Formula	System	Functional	Remark	Estimated outward kinetic energy of the ejected SiBr after a recoil of 18.73 eV [eV]
Si(111), with one H on each top Si atom, then modified (H replaced by Br: 2.6 per nm²)	recoil ejection of SiBr from the surface, kick along the outward normal to the group SiBr as a whole, which has 3 Si-Si bonds to the surface and whose Si lies 2.25 Å below the highest atom, 1.15 nm² cell at 0 K	r²SCAN molecular dynamics	not checked against measurements; it's so stretched that it may come apart	7.97